DFT results

the reaction MoF6* + SiI3* → MoF5* + SiFI3* on Si-terminated tetragonal MoSi2(112) / harmonic transition-state theory on RPBE//rev-vdW-DF2 (remark: only an estimate, as no saddle converged; further bonds break past the saddle) / 200 °C forward rate constant per site at unit coverages, log10(k/s⁻¹): -2.3 / 300 °C forward rate constant per site at unit coverages, log10(k/s⁻¹): 0.3 / 400 °C forward rate constant per site at unit coverages, log10(k/s⁻¹): 2.1
cubic diindium trioxide, O–O complex (O_i–O_i), in its lowest form at each charge / HSEsol (remark: not checked against measurements) / (0/2-) thermodynamic transition level above the valence band edge: 2.42 eV / pressure coefficient of the (0/-2) transition level relative to the valence band maximum: 4 meV/GPa / linear pressure coefficient of E_CBM − ε(0/-2): 30 meV/GPa